{"compound": "RhPtAl2", "space_group": "P4/mmm", "system": "(001) plane strained biaxially by -1.5%", "method": "PET-MAD-S 1.6 (machine-learned potential)", "energy difference ΔE with respect to the unstrained lattice [meV/atom]": 3.042, "mean in-plane stress (negative in compression) [GPa]": -1.659}
{"compound": "ordered Sn0.75Ge0.25O2", "space_group": "P2", "method": "GGA-PBEsol", "remark": "without LO-TO splitting", "highest phonon wavenumber at q = 0 (without LO–TO splitting) [1/cm]": 730}
{"compound": "GeCr2SiS6", "space_group": "R3", "method": "rVV10", "remark": "not the ground state", "bulk modulus B0 [GPa]": 43}
{"compound": "La2LuInO6", "space_group": "R3", "method": "r²SCAN", "electron band mass [m₀]": 0.49}